Simulation summary

Formula & System & Method & Cd IAO atomic charge [e] & Mean intrinsic atomic orbital charge per 5-aminotetrazolate ligand [e] & Mean net charge per inner-sphere water molecule in the intrinsic atomic orbital basis [e] & IAO partial charge of the most positively charged hydrogen atom [e] \\
\hline
aqueous [Cd(CH$_2$N$_5$)$_2$(H$_2$O)$_4$] complex & distorted octahedral, singlet, ligand bound by 2 ring N; ligand, in any protonation state: 5-aminotetrazolate & ωB97M-V/SMD//B3LYP-D4 with no outer waters & 1.55 & -0.77 & 0.00 & 0.423 \\